Simulation summary

Q: What does DFT (PBE) give for CuRh4Fe5 (space group P4/m, tetragonal)?
A: The E_form is 0.0 eV per atom.

Q: What does rev-vdW-DF2 give for tetragonal Ruddlesden-Popper Hf2Sr3O7 (remark: doubtful: it includes the strain energy of another functional's geometry)?
A: The E_form is -3.5 eV per atom.

Q: What does RPBE give for Rb2N2O3S3 (space group Pm, monoclinic) (remark: doubtful: it includes the strain energy of another functional's geometry)?
A: The E_form is -0.3 eV per atom.

Q: What does PET-MAD-S 1.6 (machine-learned potential) give for PdTiZr2Si4 (space group Pm, monoclinic)?
A: The E_form is -0.7 eV per atom.